Within r2SCAN, Ba4Cu3SnO9 (Pm-3n, cubic) (for T = 600 K) is found to have a cubic forces at classical thermal displacements percent of harmonic of 26, a four phonon percent of heat carrying phonons scattering of 9 and a tunnelling percent of conductivity of 28.

brushite (CaHPO4·2H2O) was studied in r2SCAN+rVV10 and r2SCAN, where its elastic constant (C44) equals 19.4 GPa, its elastic constant (C55) equals 28.9 GPa, its elastic constant (C66) equals 13.1 GPa, its elastic constant (C15) equals -3.7 GPa, its elastic constant (C25) equals -2.4 GPa and its elastic constant (C35) equals -7.9 GPa.